First-principles data

GGA-PBEsol predicts that Cs2Cd2SnTe4 [C2/m] (-3% strain along [100], no Poisson relaxation) has an energy relative to the unstrained cell of 4.529 meV/atom and a uniaxial stress, positive in tension of -1.355 GPa.

HSE gives Cr8Al3B [P422] (fixed W8Al3B cell) (remark: without LO-TO splitting) a highest zone-center phonon frequency of 557 cm-1.

HSE gives TaVCN [Imm2] (remark: doubtful: it includes the strain energy of another functional's geometry) a formation energy of -0.69 eV/atom.

r²SCAN gives ZrPtAg [I4mm] (fixed TiPtAg cell) a computed band gap of 0.00 eV.

PET-OMat-S (machine-learned potential) gives TiCoGe [P-62m] (+3.6% biaxial strain parallel to (0001), zero out-of-plane strain) an energy relative to the unstrained cell of 35.61 meV/atom and a mean in-plane stress, positive in tension of 10.53 GPa.

RPA@r2SCAN gives NbS [P6_3/mmc] (B4-type starting model) (remark: doubtful: it includes the strain energy of another functional's geometry) an energy relative to the NiAs type structure of 577.0 meV/atom.

PET-OMAD-S (machine-learned potential) predicts that SiO2 [P6_322] (+2.4% strain along [0001], no Poisson relaxation) has a lowest optical phonon at the zone centre (negative if imaginary) of 43.93 cm⁻¹.

HSE gives LuSc2InGaN5 [Imm2] a formation energy of -1.11 eV/atom.

r²SCAN gives PtAl6 [C2/m] a density of states within about 0.2 eV of the Fermi level of 0.311 states/eV per atom.

r2SCAN+D3(BJ)-ATM gives NaCuSe [Cmcm] (at 4 GPa) a lowest optical phonon at the zone centre (negative if imaginary) of 54.17 cm⁻¹, a mean electronic relative permittivity of 6.462 and a long-wavelength refractive index (mean over directions) of 2.542.

PET-MAD-S 1.6 (machine-learned potential) gives MgZn5S5Se [P3m1] a lowest optical phonon at the zone centre (negative if imaginary) of 36.03 cm⁻¹, a mean lattice thermal conductivity at 300 K of 13.61 W/(m K), a lattice thermal conductivity across the c axis at 300 K of 14.96 W/(m K), a lattice thermal conductivity along the c axis at 300 K of 10.91 W/(m K) and a mean lattice thermal conductivity at 300 K with a single isotope of each element of 14.20 W/(m K).

r2SCAN+SOC gives Rb2GaF5 [P4/mmm] a formation energy of -3.05 eV/atom.

GGA-PBEsol gives TaPd2Al [P4/mmm] a volume of 14.9 Å³/atom.

SCAN gives Ba2AlTaO6 [Fm-3m] (+0.5% uniaxial strain along [001]) a computed band gap of 4.01 eV.

GGA-PBEsol gives Sr2SbCl [R-3m] an elastic Debye temperature of 186.2 K.

HSE gives L12 VRh3 (+1.2% uniaxial deformation along [001]) a computed band gap of 0.00 eV.